First-principles data

| Compound | Space group | Case | Method | Remark | Result |
|---|---|---|---|---|---|
| trigonal BiZrLaO6 | P312, no. 149 | - | SevenNet-l3i5 (machine-learned potential) | without LO-TO splitting | maximum zone-center phonon frequency (no LO-TO splitting) 599 1/cm |
| trigonal PtTeSe | P3m1, no. 156 | - | DFT (r2SCAN) | - | a-axis length 3.905 Å; unit cell dimension c 5.386 Å; volumetric mass density 9.375 g/cm^3; nearest-neighbor distance averaged over all atoms 2.609 Å; mean interatomic distance between platinum and its 6 nearest neighbouring atoms 2.619 Å |
| cubic LaMg4Ba | F-43m, no. 216 | - | hybrid DFT (HSE06) | - | lowest ω_opt(Γ) (< 0 if imaginary) 74.94 1/cm |
| SnGeO4 | Pmmm | +1.5% uniaxial strain along [100] | MACE-MPA-0 (machine-learned potential) | without LO-TO splitting | maximum zone-center phonon frequency (no LO-TO splitting) 800 1/cm |
| Cs4TlI3Cl2 | P1 | - | DFT (r2SCAN) | - | average nearest-neighbor distance for iodine atoms 3.558 Å |
| tetragonal AlGa2Co3 | P4/mmm, no. 123 | - | DFT-PBEsol | - | K0 199 GPa |
| tetragonal Au4Nb | I4/m, no. 87 | uniaxial ε_[001] = -2.4%, ε⊥ = 0 | DFT (r2SCAN) | without LO-TO splitting | maximum zone-center phonon frequency (no LO-TO splitting) 169 1/cm |
| L12 Pd3Ti | Pm-3m, no. 221 | (001) plane strained biaxially by -2% | DFT (r2SCAN) | - | average DOS within approximately ±0.2 eV of the Fermi level 0.457 states/eV per atom; avg. Fermi velocity vF 2.401 10⁵ m/s; elastic strain energy 10.91 meV atom⁻¹; average in-plane normal stress (+ tensile, − compressive) -6.307 GPa |
| monoclinic CdZnSSe | Cm, no. 8 | - | DFT (r2SCAN) | - | lowest ω_opt(Γ) (< 0 if imaginary) 41.29 1/cm; relative permittivity εr (electronic contribution, averaged over directions) 5.885; orientationally averaged refractive index in the long-wavelength limit 2.426 |
| hexagonal Fr6S2IBr | P-6m2, no. 187 | - | PET-MAD-S 1.6 (machine-learned potential) | - | volume 54.9 Å³ per atom |
| HgMg3Te4 | P-43m | - | hybrid DFT (HSE06) | - | computed energy band gap 1.96 eV |
| orthorhombic Al2In2NSb3 | Pmm2, no. 25 | - | DFT (LDA) | - | average DOS within approximately ±0.2 eV of the Fermi level 0.150 states/eV per atom |